Simulation summary

Q: What does HSE06 give for the point defect Fe_i in monoclinic HfO2 (remark: a lower state may be missing; a charge may not be stable; this method missed its lab check)?
A: The lowest stable charge is -2 e.

Q: What does LAK on r2SCAN geometries give for an O atom (bonded to 3 In and 1 Zn at 1.96 to 2.36 Å) in In-Ga-Zn oxide (amorphous, 2:1:2 metal atomic ratio) (pristine structure from quench run 1) (remark: such values missed their lab check; a learned potential made the glass)?
A: The quadrupole coupling C_Q of ¹⁷O is 3.03 MHz.

Task: estimate the r2SCAN+rVV10 result for rearranged F-containing amorphous Al2O3 after replacement of 5.4 O/nm² with 2 F each (1.11 nm² supercell) (remark: a rebuilt layer, which a real surface needn't reach; one patch of a glass that a learned potential made).
Answer: mean Bader charge (added F bonded to 2 Al) -0.90 e and mean F-Al bond length (added F bonded to 2 Al) 1.841 Å

Task: estimate the RPBE result for F_i migration in Ni (Fm-3m) (FM state, at the energy maximum along the 3D migration path, F 6-fold coordinated to Ni).
Answer: shortest F-Ni distance 1.91 Å, distance of F from the nearest ideal Ni site 1.53 Å and length of F's hop 1.53 Å

Task: estimate the ωB97M-V//ωB97X-D3(BJ) result for the gas-phase dissociation Zr(OMe)3(SMe) → Zr(OMe)2(SMe) + OCH3 (remark: not checked against measurements).
Answer: bond dissociation energy at 0 K 4.88 eV

Q: What does RPBE//PBE0-D3(BJ) give for the gas-phase reaction CH3CHCCCH2 → CH3CCCCH + H2 (remark: the same calculation in ωB97M-V missed its lab check on main-group barriers)?
A: The activation enthalpy at 298 K (one step) is 316.9 kJ/mol.

Q: What does LAK on r2SCAN geometries give for an O atom (bonded to 2 In and 1 Ga at 1.88 to 2.12 Å) in non-crystalline In-Ga oxide of metal composition In:Ga = 3:1 (pristine structure from quench run 3) (remark: such values missed their lab check; a learned potential made the glass)?
A: The quadrupole coupling C_Q of ¹⁷O is -3.73 MHz.

Q: What does PBEsol give for randomly placed interstitial O atoms in Ti (P63/mmc) (12.0 per 100 lattice sites)?
A: The shortest distance from O to the nearest O is 2.89 Å, the shortest distance from O to the nearest Ti is 2.02 Å and the shortest distance from Ti to the nearest Ti is 2.77 Å.

Q: What does LC-ωPBE-D3(BJ)/SMD//B3LYP-D4 give for the aqueous cleavage of the Si-O bond of Si(CH3)2-O in the ring Si(CH3)2O(SiH2O)2 (a cluster model of a low-k organosilicate) by water (helped by H3PO4) (3 further explicit waters, etchant at 1 mol/L, direct path with no adduct) (remark: this method missed its lab check)?
A: The Gibbs energy barrier at 25 °C (largest rise from the reactants or any minimum reached first) is 90.1 kJ/mol and the log10 of the Eyring rate per bond in s⁻¹ (25 °C, 1 mol/L of etchant) is -3.0.

Task: estimate the optB88-vdW//rev-vdW-DF2 result for the cleavage of adsorbed SiHOCH(CH2N(CH3)2)(CH3) into surface-bound 1-dimethylamino-2-propoxide and SiH on the nickel-terminated (100) face of delta-Ni2Si (axes chosen so that b < a < c) (dmap: 1-dimethylamino-2-propoxide) (remark: not checked against measurements).
Answer: reaction energy (each species adsorbed separately) 0.27 eV

Task: estimate the CCSD(T)//PBE0-D3(BJ) result for the gas-phase reaction SiBr2(CH3)2 → SiBr(CH2)(CH3) + HBr (remark: the same calculation in ωB97M-V missed its lab check on main-group barriers; the saddle lies below the separated products).
Answer: activation enthalpy at 298 K (one step) 315.6 kJ/mol

Q: What does LAK on r2SCAN geometries give for an In atom (with a share of the trapped electrons; neighbours O at 2.12, 2.14 and 2.17 Å; nearest metal Zn at 2.62 Å; 2.55 Å from the defect) at interstitial H (charge -1; as a hydroxyl; nearest metals In at 2.6 Å, Zn at 2.6 Å, Ga at 2.7 Å, Ga at 2.8 Å and In at 3.0 Å) in a-InGaZnO4 (remark: such values missed their lab check, which had only other elements; a learned potential made the glass; metals trap two of the electrons, and in HSE06 such forms are almost never as stable as charge +1; includes a lasting rearrangement of the glass)?
A: The quadrupole coupling C_Q of ¹¹⁵In is -377 MHz and the field-gradient asymmetry η is 0.43.

Q: What does ωB97M-V//ωB97X-D3(BJ) give for the reactant complex of the gas-phase reaction Si(CH3)3(N(CH3)2) + Si(NH2)(OSiH3)3 → Si(CH3)3(NHSi(OSiH3)3) + HN(CH3)2 (singlet; second reactant: a molecular model of an amino group on oxide; surface modeled: silicon oxynitride) (remark: not checked against measurements)?
A: The enthalpy at 298 K relative to the separated reactants is -32.0 kJ/mol.

Task: estimate the RPBE//rev-vdW-DF2 result for H2 adsorbed on Ir(111) precovered with 2.9 PF3 per nm² (1.03 nm² cell) (remark: the same calculation in rev-vdW-DF2 missed its lab check on clean surfaces).
Answer: adsorption energy (negative if bound) -0.04 eV and change in adsorption energy from the clean surface (positive if weaker) -0.07 eV

Task: estimate the ωB97M-V/SMD//B3LYP-D4 with 12 explicit outer waters result for aqueous C6H4O7⁴⁻ (singlet; ligand, in any protonation state: citrate).
Answer: mean total intrinsic atomic orbital charge on the outer waters -1.14 e

Q: What does r2SCAN-D4//ωB97X-D3(BJ) give for gaseous InMeBr (name: bromo(methyl)indium) (remark: not checked against measurements)?
A: The vertical ionization energy is 7.85 eV, the adiabatic ionization energy is 6.93 eV, the vertical electron affinity is 1.56 eV, the adiabatic electron affinity is 2.04 eV and the anion vertical detachment energy is 2.26 eV.

Q: What does ωB97X-D3(BJ) give for gaseous SnH3(NCO)⁺ (doublet, cation of: trihydrido(isocyanato)tin)?
A: The zero-point energy is 0.867 eV, the lowest harmonic wavenumber is 35 cm-1 and the highest harmonic wavenumber is 2093 cm-1.

Q: What does r2SCAN+rVV10 give for ferroelectric Pca21-phase HfO2 with uncompensated V_O (6.25% of O sites) (homogeneous switching via polar/spacer layer exchange, stress-free Hf32O60 cell) (remark: not checked against measurements)?
A: The switching barrier is 74.5 meV per formula unit, the energy of the reversed state relative to the start, with the dopants left in place is 25.0 meV per formula unit and the spontaneous polarization (half the charge switched along c) is 54.5 μC/cm².

Task: estimate the PBE0-D3(BJ)//ωB97X-D3(BJ) result for the gas-phase dissociative ionization e⁻ + Ir(C4H6) → Ir + 1,3-C4H6⁺ + 2 e⁻ (ligand: butadiene) (remark: not checked against measurements; includes a large, rough spin-orbit shift).
Answer: thermochemical threshold energy at 0 K 10.94 eV

Task: estimate the r2SCAN result for an O atom (bonded to 2 Ga and 1 Zn; 2.34 Å from the defect) at an O vacancy (charge +2; the missing O was bonded to 2 In and 2 Zn; nearest metals Zn at 1.8 Å, Zn at 2.1 Å, In at 2.3 Å, In at 2.7 Å and Ga at 3.3 Å) in In-Ga-Zn oxide (amorphous, 2:1:1 metal atomic ratio) (remark: such values missed their lab check; a learned potential made the glass; includes a lasting rearrangement of the glass).
Answer: quadrupole coupling C_Q of ¹⁷O 5.46 MHz and field-gradient asymmetry η 0.52

Task: estimate the r2SCAN ΔSCF result for a Ga atom (neighbours O at 1.79, 1.82 and 1.83 Å; H at 1.84 Å; nearest metal In at 3.15 Å; 1.84 Å from the defect) at an O vacancy holding one H (charge +1; as H on metal; the missing O was bonded to 2 Ga and 1 Zn; nearest metals Zn at 1.9 Å, Ga at 1.9 Å, Ga at 1.9 Å, Ga at 3.2 Å and Ga at 3.4 Å) in amorphous In-Ga-Zn oxide (In:Ga:Zn = 1:1:4) (remark: not checked against measurements; a learned potential made the glass; without the cell's charged background, about 0.2 eV higher per unit of positive charge).
Answer: core-level Ga 2p binding-energy shift (relative to its element's mean in the defect-free film) 0.34 eV

Task: estimate the r2SCAN+rVV10 result for a slab model of the monoclinic ZrO2 (111) surface (P21/c, free-standing, 5 cation layers) (peroxo groups on both surfaces from 1 additional O per 49 Å² on each) (remark: the same calculation in HSE06 missed its lab check; the k-mesh can miss a band edge).
Answer: ionisation energy (from the bulk band edge, mean of both faces) 7.45 eV

Q: What does r2SCAN+rVV10 give for an isolated Cu adatom on Mo(110) with 25% W in the top layer (remark: the added element's arrangement is assumed)?
A: The distance to the nearest W atom (at its lowest site) is 2.49 Å, the height above the clean surface's outermost atom (at its lowest site) is 1.88 Å, the Bader charge (at its lowest site) is -0.27 e and the magnitude of its Hirshfeld spin moment (at its lowest site) is 0.00 μB.

Task: estimate the PBEsol result for the band of the bend of OH bonded to Si (mixed with the Si-O stretch of OH bonded to Si; motion of the slab's own bonds; the lower in wavenumber of 2 such; one mode per cell) at the reacting site before the step O-H* + Si2Cl6 → O-Si(SiCl3)Cl2* + HCl (SiCl3 = trichlorosilyl) on amorphous SiO2 with 4.1 OH/nm² (1.5 nm² surface cell) (remark: such values missed their lab check in r2SCAN+rVV10; one small patch, and a learned potential made the glass; less sure, as it couples to atoms that were held).
Answer: harmonic wavenumber 812 cm-1